crystal	space group	case	method	average DOS within approximately ±0.2 eV of the Fermi level [states/eV per atom]
LaCo2B2	I4/mmm	-3% biaxial strain in the (001) plane, other dimensions held	MS2	0.436